DFT results

amorphous multicomponent oxide with In, Ga and Zn cations in a mole ratio of 1:4:1, O atom (bonded to 2 In and 1 Ga at 1.86 to 2.23 Å), defect-free quenched configuration #4 by DFT-r2SCAN (remark: such values missed their lab check; a learned potential made the glass) → nuclear quadrupole coupling constant C_Q of ¹⁷O 4.80 MHz, EFG asymmetry parameter η 0.57
amorphous multicomponent oxide with In, Ga and Zn cations in a mole ratio of 1:1:2, O atom (bonded to 1 In, 1 Ga and 2 Zn; 3.57 Å from the defect) at an O vacancy (charge +2; the missing O was bonded to 2 In and 2 Zn; nearest metals Zn at 2.3 Å, In at 2.3 Å, In at 2.4 Å, Zn at 2.9 Å and Zn at 3.2 Å) by HSE06 on r2SCAN geometries (remark: such values missed their lab check; a learned potential made the glass; includes a lasting rearrangement of the glass) → nuclear quadrupole coupling constant C_Q of ¹⁷O 4.16 MHz
amorphous In-Ga oxide (In:Ga = 1:5), O atom (bonded to 3 Ga; 2.93 Å from the defect) at an O vacancy holding one H (charge +1; as H on metal; the missing O was bonded to 3 Ga; nearest metals Ga at 1.9 Å, Ga at 2.2 Å, Ga at 2.5 Å, Ga at 3.4 Å and Ga at 3.4 Å) by HSE06 on r2SCAN geometries (remark: such values missed their lab check; a learned potential made the glass; includes a lasting rearrangement of the glass) → nuclear quadrupole coupling constant C_Q of ¹⁷O 4.62 MHz
amorphous In-Zn mixed oxide with a molar In-to-Zn ratio of 5:1, O atom (bonded to 4 In; 3.14 Å from the defect) at an O vacancy (charge 0; the missing O was bonded to 1 In and 2 Zn; nearest metals Zn at 1.6 Å, Zn at 1.6 Å, In at 1.8 Å, In at 3.1 Å and In at 3.6 Å) by DFT-r2SCAN (remark: such values missed their lab check; a learned potential made the glass; the sign means little, as η is near 1) → nuclear quadrupole coupling constant C_Q of ¹⁷O 1.57 MHz, EFG asymmetry parameter η 0.98
amorphous multicomponent oxide with In, Ga and Zn cations in a mole ratio of 1:3:6, O atom (bonded to 1 In and 3 Zn; 2.87 Å from the defect) at an O vacancy (charge +2; the missing O was bonded to 2 Ga and 1 Zn; nearest metals Ga at 2.0 Å, Zn at 2.5 Å, Zn at 3.1 Å, Ga at 3.2 Å and Zn at 3.4 Å) by LAK on r2SCAN geometries (remark: such values missed their lab check; a learned potential made the glass; includes a lasting rearrangement of the glass) → nuclear quadrupole coupling constant C_Q of ¹⁷O -1.74 MHz
amorphous In-Zn mixed oxide with a molar In-to-Zn ratio of 2:1, O atom (neighbours In at 2.04 Å (which has 5 O), In at 2.15 Å (4 O), In at 2.18 Å (5 O); 3.32 Å from the defect) at an O vacancy holding one H (charge -1; as H on metal; the missing O was bonded to 3 In and 1 Zn; nearest metals In at 1.9 Å, In at 2.1 Å, In at 2.6 Å, Zn at 2.7 Å and In at 2.9 Å) by LAK on r2SCAN geometries (remark: such values missed their lab check; a learned potential made the glass; it may ionize in a larger cell; metals trap two of the electrons, and in HSE06 such forms are almost never as stable as charge +1) → nuclear quadrupole coupling constant C_Q of ¹⁷O 4.45 MHz, EFG asymmetry parameter η 0.49
amorphous In-Ga mixed oxide with a molar In-to-Ga ratio of 3:1, O atom (bonded to 3 In; 3.71 Å from the defect) at interstitial H (charge -1; as H on metal; nearest metals In at 1.8 Å, Ga at 2.1 Å, In at 2.7 Å, In at 2.9 Å and In at 3.3 Å) by DFT-r2SCAN (remark: such values missed their lab check; a learned potential made the glass; usually not the lowest form at this charge) → nuclear quadrupole coupling constant C_Q of ¹⁷O 4.47 MHz, EFG asymmetry parameter η 0.66
amorphous In-Ga mixed oxide with a molar In-to-Ga ratio of 1:1, O atom (bonded to 1 In and 2 Ga; 3.28 Å from the defect) at an O vacancy with one H 3.3 Å away (charge -1; as H on metal; the missing O was bonded to 1 In and 2 Ga; the metals nearest to the vacant site are In at 1.5 Å, Ga at 1.7 Å, Ga at 2.7 Å, Ga at 3.5 Å and In at 3.7 Å) by LAK on r2SCAN geometries (remark: such values missed their lab check; a learned potential made the glass; metals trap two of the electrons, and in HSE06 such forms are almost never as stable as charge +1) → nuclear quadrupole coupling constant C_Q of ¹⁷O 4.82 MHz
amorphous multicomponent oxide with In, Ga and Zn cations in a mole ratio of 3:2:1, O atom (bonded to 2 In and 2 Ga; 3.40 Å from the defect) at interstitial H (charge +1; as a hydroxyl; nearest metals Ga at 2.5 Å, In at 2.6 Å, In at 2.8 Å, In at 3.1 Å and In at 3.3 Å) by HSE06 on r2SCAN geometries (remark: such values missed their lab check; a learned potential made the glass) → nuclear quadrupole coupling constant C_Q of ¹⁷O -2.37 MHz
amorphous In-Zn mixed oxide with a molar In-to-Zn ratio of 1:5, O atom (bonded to 4 Zn; 3.16 Å from the defect) at an O vacancy holding one H (charge +1; as H on metal; the missing O was bonded to 4 Zn; nearest metals Zn at 1.9 Å, Zn at 2.0 Å, Zn at 2.1 Å, Zn at 2.1 Å and Zn at 3.5 Å) by LAK on r2SCAN geometries (remark: such values missed their lab check; a learned potential made the glass) → nuclear quadrupole coupling constant C_Q of ¹⁷O -1.98 MHz
amorphous In-Ga mixed oxide with a molar In-to-Ga ratio of 2:1, O atom (bonded to 4 In; 3.12 Å from the defect) at interstitial H (charge +1; as a hydroxyl; nearest metals In at 2.6 Å, In at 2.6 Å, In at 2.8 Å, Ga at 2.8 Å and Ga at 3.0 Å) by DFT-r2SCAN (remark: such values missed their lab check; a learned potential made the glass) → nuclear quadrupole coupling constant C_Q of ¹⁷O -2.11 MHz, EFG asymmetry parameter η 0.79
amorphous multicomponent oxide with In, Ga and Zn cations in a mole ratio of 2:1:2, O atom (bonded to 2 In and 1 Ga; 3.48 Å from the defect) at interstitial H (charge -1; as a hydroxyl; nearest metals Zn at 2.3 Å, Zn at 2.4 Å, In at 2.4 Å, Zn at 2.5 Å and Ga at 3.3 Å) by DFT-r2SCAN (remark: such values missed their lab check; a learned potential made the glass; it may ionize in a larger cell; metals trap two of the electrons, and in HSE06 such forms are almost never as stable as charge +1) → nuclear quadrupole coupling constant C_Q of ¹⁷O 5.26 MHz, EFG asymmetry parameter η 0.43
amorphous In-Zn mixed oxide with a molar In-to-Zn ratio of 1:2, O atom (bonded to 2 In and 2 Zn; 3.45 Å from the defect) at an O vacancy holding one H (charge +1; as H on metal; the missing O was bonded to 1 In and 3 Zn; nearest metals Zn at 1.7 Å, In at 1.9 Å, Zn at 2.2 Å, Zn at 2.7 Å and In at 3.3 Å) by LAK on r2SCAN geometries (remark: such values missed their lab check; a learned potential made the glass) → nuclear quadrupole coupling constant C_Q of ¹⁷O -2.64 MHz
amorphous Ga-Zn mixed oxide with a molar Ga-to-Zn ratio of 1:1, O atom (bonded to 1 Ga and 2 Zn; 3.86 Å from the defect) at interstitial H (charge +1; as a hydroxyl; nearest metals Zn at 2.3 Å, Zn at 2.3 Å, Ga at 2.4 Å, Zn at 2.5 Å and Ga at 3.0 Å) by DFT-r2SCAN (remark: such values missed their lab check; a learned potential made the glass) → nuclear quadrupole coupling constant C_Q of ¹⁷O 3.80 MHz, EFG asymmetry parameter η 0.41
amorphous In-Ga-Zn oxide (In:Ga:Zn = 2:1:1), O atom (bonded to 3 In and 1 Ga; 2.92 Å from the defect) at interstitial H (charge -1; as H on metal; nearest metals In at 1.8 Å, Ga at 1.9 Å, Ga at 2.7 Å, Ga at 3.2 Å and In at 3.2 Å) by HSE06 on r2SCAN geometries (remark: such values missed their lab check; a learned potential made the glass; the structure isn't a minimum in HSE06; usually not the lowest form at this charge; includes a lasting rearrangement of the glass; the sign means little, as η is near 1) → nuclear quadrupole coupling constant C_Q of ¹⁷O 1.26 MHz
amorphous multicomponent oxide with In, Ga and Zn cations in a mole ratio of 2:1:3, O atom (bonded to 2 In and 1 Zn; to 3 In and 1 Zn without the defect; 3.57 Å from the defect) at an O vacancy (charge 0; the missing O was bonded to 2 In and 1 Zn; nearest metals Zn at 1.3 Å, In at 2.1 Å, In at 2.2 Å, Ga at 2.9 Å and Ga at 3.0 Å) by LAK on r2SCAN geometries (remark: such values missed their lab check; a learned potential made the glass) → nuclear quadrupole coupling constant C_Q of ¹⁷O 4.13 MHz